Calculated properties

Crystal; Space group; Case; Theory; Remark; Surface energy [J/m2]
tetragonal NpOs2Si2; I4/mmm; (100)-oriented surface, film 4.1 angstroms in thickness; DFT-LDA; doubtful: it includes the strain energy of another functional's geometry; 2.45
orthorhombic Cd2HgS2Te; Imm2; (100)-oriented surface, film 12.9 angstroms in thickness; r2SCAN meta-GGA; -; 0.29
tetragonal Cu4As; I4/m; (100)-oriented surface, film 8.7 angstroms in thickness; PET-OMat-S (machine-learned potential); -; 1.07
tetragonal RuSn2; I4/mcm; (100)-oriented surface, film 12.7 angstroms in thickness; PET-MAD-S 1.6 (machine-learned potential); -; 1.11